First-principles data

Formula	Symmetry	System	Theory	Remark	Result
La4PdAg3	P4/mmm	(110) surface plane, slab thickness = 13.2 Å	HSE06 hybrid DFT	doubtful	density of states within about 0.2 eV of the Fermi energy 0.696 states/eV per atom
ScZrRuFe	F-43m	-	HSE06 hybrid DFT	-	density of states within about 0.2 eV of the Fermi energy 0.374 states/eV per atom; average Fermi velocity 7.380 10⁵ m/s
Zr3Ir2NiZnAl2	Amm2	(010) surface plane, slab thickness = 6.1 Å	DFT (PBEsol)	-	density of states within about 0.2 eV of the Fermi energy 0.799 states/eV per atom
NbFeGe	Pnma	(001) surface plane, slab thickness = 10.5 Å	r2SCAN meta-GGA	-	density of states within about 0.2 eV of the Fermi energy 0.601 states/eV per atom; near-EF spin polarization -12.51 %; largest local magnetic moment (spin contribution) 2.898 μB
HfMo2N3	P6322	(10-10) surface, 4.3 Å film	DFT (PBEsol)	-	density of states within about 0.2 eV of the Fermi energy 0.648 states/eV per atom
YPd2Sn	-	(110)-oriented film, around 7 angstroms thick, outermost palladium swapped out for gold	DFT (PBEsol)	-	density of states within about 0.2 eV of the Fermi energy 0.441 states/eV per atom
TiGa2	-	(001)-oriented film, around 12 angstroms thick, outermost gallium swapped out for germanium	HSE06 hybrid DFT	-	density of states within about 0.2 eV of the Fermi energy 0.384 states/eV per atom
Cu8Al3	C2/m	(100) surface, 11.9 Å film	r2SCAN meta-GGA	-	density of states within about 0.2 eV of the Fermi energy 0.359 states/eV per atom
CaCu2P2	P4/nmm	(100) surface plane, slab thickness = 7.9 Å	r2SCAN meta-GGA	-	density of states within about 0.2 eV of the Fermi energy 0.471 states/eV per atom
CoPd4Ni3	P3m1	(11-20) surface plane, slab thickness = 6.6 Å	HISS	-	density of states within about 0.2 eV of the Fermi energy 0.195 states/eV per atom; near-EF spin polarization -2.67 %; largest local magnetic moment (spin contribution) 2.438 μB
MoIr	-	(110)-oriented film, film thickness ~10 Å, {100}-oriented with respect to the parent cubic axes	HSE06 hybrid DFT	-	density of states within about 0.2 eV of the Fermi energy 0.653 states/eV per atom
CoCu3Al	I4mm	(110) surface, 3.8 Å film	r2SCAN meta-GGA	-	density of states within about 0.2 eV of the Fermi energy 0.385 states/eV per atom; near-EF spin polarization -10.46 %; largest local magnetic moment (spin contribution) 2.059 μB
BaZn2Al	R-3m	(11-20) surface plane, slab thickness = 4.4 Å	r2SCAN meta-GGA	-	density of states within about 0.2 eV of the Fermi energy 0.472 states/eV per atom
SrAg2Bi2	P4/nmm	(100) surface, 7.1 Å film	DFT (PBEsol)	-	density of states within about 0.2 eV of the Fermi energy 0.446 states/eV per atom
YTi2Co2	I4/mmm	(100) surface, 16.4 Å film	r2SCAN+rVV10	-	density of states within about 0.2 eV of the Fermi energy 0.884 states/eV per atom
MnIrCoAl	F-43m	(110) surface plane, slab thickness = 8.3 Å	DFT (PBEsol)	-	density of states within about 0.2 eV of the Fermi energy 0.919 states/eV per atom; near-EF spin polarization 29.51 %; largest local magnetic moment (spin contribution) 3.296 μB